| Crystal | Symmetry | Case | Functional | Remark | E_vac − E_VBM (semilocal DFT) [eV] | Semi-local DFT electron affinity (EA) [eV] | lab value |
|---|---|---|---|---|---|---|---|
| monoclinic ordered BeGeAs₁.₅P₀.₅(11-1) surface | C2 | against: GaAs | r2SCAN+rVV10 | - | 5.24 | 4.35 | - |
| orthorhombic ZrMg₂O₄(111) surface | Pbam | - | r²SCAN | - | 6.18 | 1.80 | - |
| monoclinic SnHfO₄(111) surface | P2/c | against: InP | r²SCAN | about 0.3 eV less on a face of like energy | 7.78 | 3.67 | - |
| orthorhombic LaScO3 | Pnma | (010) surface, against: InP | r2SCAN+rVV10 | - | 4.62 | 0.12 | - |
| GeS2 | P21/c | (100) surface | r2SCAN+rVV10 | - | 6.66 | 4.05 | - |
| defect chalcopyrite Ga₂ZnS₄(102) surface | - | - | r2SCAN+rVV10 | - | 6.83 | 3.79 | - |
| orthorhombic TbSeO₃Cl(010) surface | Pnma | against: GaN | r2SCAN+rVV10 | 4f levels left out | 7.68 | 2.77 | - |
| ilmenite SnMgO₃(11-20) surface | - | - | r2SCAN+rVV10 | - | 8.27 | 4.73 | - |
| orthorhombic InZnAgTe₃(310) surface | C222₁ | - | r2SCAN+rVV10 | - | 5.22 | 4.27 | - |
| tetragonal HgAg₂SiSe₄(102) surface | I-42m | atoms: as cut | r2SCAN+rVV10 | - | 5.45 | 5.05 | - |
| tetragonal AlNaTe₂(101) surface | I-42d | against: water | r2SCAN+rVV10 | - | 5.67 | 2.85 | - |
| tetragonal MgAg₂GeO₄(102) surface | I-4 | - | r2SCAN+rVV10 | - | 6.32 | 5.56 | - |
| rhombohedral HgCaO₂(11-20) surface | R-3m | - | r²SCAN | - | 5.24 | 2.42 | - |
| hexagonal LiBC(0001) surface | P6₃/mmc | atoms: as cut | r2SCAN+rVV10 | - | 2.79 | 1.72 | - |
| orthorhombic Sc₂CaO₄(100) surface | Pnma | - | r²SCAN | - | 4.79 | 0.76 | - |
| monoclinic In₄Bi₂S₉(010) surface | P2₁/m | atoms: as cut | r2SCAN+rVV10 | - | 5.67 | 3.59 | - |
| ilmenite-type SnZnO₃(11-20) surface | R-3 | - | r2SCAN+rVV10 | - | 8.07 | 5.87 | - |
| orthorhombic Ca₄N₂S(010) surface | Pnma | - | r2SCAN+rVV10 | - | 2.86 | 0.45 | - |
| monoclinic Ba₄DyO₁₀B₃(010) surface | Cm | atoms: as cut | r2SCAN+rVV10 | from the mean of two faces 1.7 eV apart; 4f levels left out | 6.12 | 1.87 | - |
| MgIn2GeN4 | Pc | (210) surface | r2SCAN+rVV10 | - | 5.71 | 4.20 | - |
| orthorhombic Al₂Ca₂O₅(010) surface | Ima2 | - | r2SCAN+rVV10 | - | 6.43 | 2.13 | - |
| monoclinic MnMgF₅(001) surface | C2/c | - | r2SCAN+rVV10 | the crystal distorts in a learned potential | 7.37 | 6.63 | - |
| rhombohedral Hf₃Li₄S₈(0001) surface | R-3m | against: Si | r2SCAN+rVV10 | - | 4.02 | 3.04 | - |
| monoclinic ZnCu₂SiS₄(010) surface | Pc | atoms: as cut | r2SCAN+rVV10 | - | 4.77 | 2.61 | - |
| Al₂CoO₄ spinel(110) surface | - | - | r2SCAN+rVV10 | - | 5.12 | 2.86 | - |
| GaN(11-20) surface | - | - | r2SCAN+rVV10 | - | 6.06 | 3.71 | GaN (P63mc): ionisation energy 7.5 eV (p-type; sum of electron affinity and band gap); GaN (wurtzite, P63mc): electron affinity 4.2 eV |
| tetragonal ordered BaHf₀.₁₂₅Ti₀.₈₇₅O₃(100) surface | I4mm | atoms: as cut | r2SCAN+rVV10 | from the mean of two faces 2.6 eV apart | 4.54 | 2.28 | - |
| monoclinic Ta₃LiO₈(110) surface | C2/c | atoms: as cut | r2SCAN+rVV10 | - | 10.08 | 6.16 | - |
| BiS2 | C2/m | (010) surface | r2SCAN+rVV10 | - | 5.35 | 4.08 | - |
| tetragonal Bi₂O₂Se(001) surface | I4/mmm | against: CdTe | r2SCAN+rVV10 | about 1.2 eV less on a face of like energy | 5.66 | 4.79 | Bi2O2Se (I4/mmm): ionisation energy 5.1 eV (n-type, valence band level) |
| monoclinic WK₂O₄(20-1) surface | C2/m | atoms: as cut, against: water | r2SCAN+rVV10 | - | 4.60 | -0.59 | - |
| Cs2AgIn3F12 | R-3m | (0001) surface, atoms: as cut | r2SCAN+rVV10 | - | 5.10 | 2.60 | - |